RhAl8 in I4/mmm, tetragonal, (110) facet, 11.9 Å film by rev-vdW-DF2 (remark: doubtful: it includes the strain energy of another functional's geometry) -> surface formation energy 1.12 J m-2
NiAl2O4 in I41/amd, tetragonal, phosphorus incorporated on the aluminum sublattice, 1 in 8 by r²SCAN -> D(E) averaged from about 0.4 eV below to about 0.4 eV above E_F 0.192 states/eV per atom, spin polarization around the Fermi energy -99.99 %, net spin magnetic moment per cell 6 μB, highest spin moment of any atom 1.390 μB
La3Y2LuO9 in P3m1, trigonal, neutral missing lanthanum atom (site 2 of 3), 30-atom cell by r²SCAN -> average displacement of first-nearest-neighbor atoms away from the defect site 0.152 angstrom, maximum host-atom displacement 0.248 angstrom
Y2Zn2Al in P4/mbm, (100) surface, 10.4 Å film by r2SCAN+rVV10 -> surface formation energy 1.45 J m-2